First-principles data

Task: estimate the PBEsol on r²SCAN+rVV10 geometries result for the short-circuited TaN(111)/Pca2_1-Hf₀.₅Zr₀.₅O₂(001)/TaN(111) heterostructure with each electrode terminated by its Ta plane (8 cation planes thick, ordered alloy, rock-salt TaN strained to fit the film, abrupt single-domain model, polarization counted from cubic fluorite, with 1/2 O added and 1/2 H added for each outermost cation at its top interface, polarized away from the top interface) (remark: not checked against measurements; an electrode reconstructed; a band edge may be pinned at the Fermi level).
Answer: internal electric field along the film normal (positive along the polarization) 7.6 MV/cm

Q: What does TASK on r²SCAN+rVV10 geometries give for a tetragonal P4mm BaTiO₃(001) ferroelectric capacitor with Pt(001) electrodes under short-circuit boundary conditions (17 cation planes (TiO₂ termination), fcc Pt in-plane strained to match the film, abrupt single-domain, top-side terminal cations entirely replaced by Nb, P up with the top interface on its head side) (remark: not checked against measurements)?
A: The internal electric field along the film normal (positive along the polarization) is 1.0 MV/cm.

Task: estimate the PBEsol on r²SCAN+rVV10 geometries result for the short-circuited TiN(111)/Pca2_1-Hf₀.₅Zr₀.₅O₂(001)/TiN(111) heterostructure with each electrode terminated by its Ti plane (8 cation layers, ordered alloy, rock-salt TiN pseudomorphic to the film, abrupt, single domain, P = 0 for cubic fluorite, electrode metal of the first plane at the top interface substituted by Ta, P pointing away from the top interface) (remark: not checked against measurements; the film became distorted at an interface).
Answer: internal electric field along the film normal (positive along the polarization) -2.9 MV/cm

Task: estimate the TASK on r²SCAN+rVV10 geometries result for a short-circuited Ru(0001)/ZrO₂(111)/Ru(0001) capacitor with a polar Pca2_1 film (6 cation planes thick, hcp Ru strained to fit the film, abrupt single-domain model, polarization counted from cubic fluorite, with 1/2 O removed and 1/2 F added for each outermost cation at its top interface, polarized away from the top interface) (remark: not checked against measurements).
Answer: internal electric field along the film normal (positive along the polarization) 3.3 MV/cm